{"compound": "tetragonal platinum indium silicide (Pt₅InSi)", "space_group": "P4/mmm, #123", "method": "PET-MAD-S 1.6 (machine-learned potential)", "formation energy [eV/atom]": -0.6}
{"compound": "trigonal In₃AsSb₂", "space_group": "P-3m1, #164", "method": "OFR2", "volume [Å³/atom]": 26}
{"compound": "Y2VAsO8", "space_group": "I-4m2", "method": "mBEEF", "hole mass (harmonic mean over directions) [m_e]": 4.130}
{"compound": "orthorhombic MoGeSi", "space_group": "Fdd2, #43", "method": "r2SCAN+rVV10", "calculated band gap [eV]": 0.0}
{"compound": "cubic yttrium oxide (Y₄O)", "space_group": "Pm-3m, #221", "system": "on the lattice of La4O", "method": "r2SCAN meta-GGA", "density of states within about 0.2 eV of the Fermi level [states/eV per atom]": 1.634}
{"compound": "cubic ZrFe₄Pd intermetallic", "space_group": "F-43m, #216", "method": "DFT (PBEsol)", "bulk modulus [GPa]": 179}
{"compound": "Ca8Cd3Ag", "space_group": "P422", "method": "DFT (PBEsol)", "calculated band gap [eV]": 0.0}
{"compound": "Sn2AsS", "space_group": "R-3m", "system": "-3.6% uniaxial strain along [11-20], other dimensions held", "method": "DFT (PBEsol)", "density of states within about 0.2 eV of the Fermi level [states/eV per atom]": 0.477, "mean Fermi velocity [10⁵ m/s]": 7.160, "uniaxial stress, positive in tension [GPa]": -3.688}